According to harmonic transition-state theory on RPBE//rev-vdW-DF2, the reaction Al(CH3CH(CH2)CH3)(dmap)* → Al(dmap)* + CH3CH(CH2)CH3* on Al-terminated Ni2Al3(10-11) (dmap: 1-dimethylamino-2-propoxide) has a log10 k_fwd (s⁻¹) at 200 °C of -0.3, a log10 k_fwd (s⁻¹) at 300 °C of 2.0, a log10 k_fwd (s⁻¹) at 400 °C of 3.6 and a log10 of the reverse reaction rate per site in s⁻¹ at unit coverages and 300 °C of 0.1.
At the PBEsol ΔSCF on HSE06 geometries level, a Si atom (bonded to 3 Si at 2.32 to 2.37 Å and 1 Ge at 2.41 Å; 3.9 Å from the defect's centre; 6.3 Å into the Si0.75Ge0.25 from the interface) at a Ge vacancy (charge -2; 6.3 Å into the Si0.75Ge0.25 from the interface) in a stack of SiO₂ on Si₀.₇₅Ge₀.₂₅(001) biaxially strained to the Si lattice constant (remark: atoms' shifts narrowly missed their lab check; one small model of the interface; the alloy is an ordered stand-in; the frozen core made Si's shifts 12% too large in test molecules) shows a shift in the silicon 2p core-electron binding energy from its mean inside the pristine Si₀.₇₅Ge₀.₂₅ of -0.72 eV, an initial-state (IS) core-level shift ΔE_IS of Si 2p, with the mean binding energy inside the defect-free Si₀.₇₅Ge₀.₂₅ taken as zero of -0.71 eV and a final-state shift ΔE_fin(Si 2p) relative to the defect-free Si₀.₇₅Ge₀.₂₅ interior mean of -0.01 eV.